Simulation summary

CaPb2TeO6 (space group R-3) by HSE06 => calculated least direct gap 4.29 eV
Ba4NaSb3O12 (space group No. 229) by a learned potential, on slabs that it relaxed and DFT didn't => mean surface energy of the equilibrium shape, from slabs that a learned potential relaxed and DFT didn't 1.40 J/m², share of the equilibrium shape on its main form of face, from slabs that a learned potential relaxed and DFT didn't 36 %, flatness of the equilibrium shape, from slabs that a learned potential relaxed and DFT didn't 1, elongation of the equilibrium shape, from slabs that a learned potential relaxed and DFT didn't 1, sphericity of the equilibrium shape, from slabs that a learned potential relaxed and DFT didn't 0.976
Mg2Cd3Se5 (space group Cmc21), (010) surface by r2SCAN => surface energy 0.4 J/m²
BiPrCaBaO6 (space group No. 2) by r²SCAN+rVV10 => volume 16 Å³ per atom
Al2WV3C2 (space group No. 156) by r2SCAN => formation energy -0.5 eV per atom
Ni4CuZn3 (space group P4/mmm) by r2SCAN => shear modulus 57 GPa, Young's modulus 155 GPa
SnRh2Sb (space group No. 26) by r2SCAN => net magnetic moment 0.0 μB per atom
Fe15Ti16As (space group No. 225) by r2SCAN => bulk modulus 90 GPa
antiperovskite AlTb3C by r²SCAN+rVV10 (remark: 4f moments left out) => net magnetic moment 0.0 μB per atom
ZrCa2O4 (space group No. 61) by r2SCAN => density 4.02 g/cm³, energy above competing phases 43 meV/atom, cohesive energy 6.47 eV/atom
CoSmGe (space group No. 62) by r2SCAN => root-mean-square Fermi velocity 1.61 10⁵ m/s, plasma frequency along a 1.82 eV, plasma frequency along b 1.34 eV, plasma frequency along c 1.52 eV
Au5Li6Na (space group No. 71), compare: mixture by PBEsol => band gap in PBEsol 0.00 eV
InMg2AgS4 (space group No. 8) by the study of doping limits (r²SCAN+rVV10, against HSE06's band edges) => n-type doping limit below the conduction-band bottom 0.47 eV, p-type doping limit above the valence-band top 0.40 eV
CuAlP2S6 (space group P21/c) by r2SCAN => bulk modulus 29 GPa
Pd2ScCa(001) surface (space group No. 123) by r2SCAN => work function 2.3 eV
NbZr15O32 (space group No. 1) by r2SCAN => bulk modulus 199 GPa
HfTi2C (space group Cmmm), (010) surface by r2SCAN => surface energy 2.0 J/m²
ordered Mg0.125Zn0.875Se(110) surface (space group No. 216) by r2SCAN => surface energy 0.4 J/m²
SnAsTe3 (space group No. 160) by r2SCAN => volume 31 Å³ per atom
Cd3Te2S(100) surface (space group No. 44), against: TiO2 by band alignment (HSE06, as a correction to r²SCAN+rVV10) => barrier for electrons from rutile TiO2 by HSE06 at the most stable face 0.49 eV, barrier for holes from rutile TiO2 by HSE06 -2.46 eV, limiting barrier from rutile TiO2 by HSE06 -2.46 eV
delafossite CuLaO2 by r²SCAN+rVV10 => depth of the self-trapped hole's level 0.97 eV, hole self-trapping energy 0.40 eV
Ba2MgTeO6 (space group Fm-3m) by HSE06 => volume 13 Å³ per atom
V2ZnBa2O8 (space group No. 14) by r²SCAN+U, scaled to measurement => energy of Mn²⁺'s emission from r2SCAN+U 2.06 eV
RhTaP(112) surface (space group No. 62) by r2SCAN => work function 4.7 eV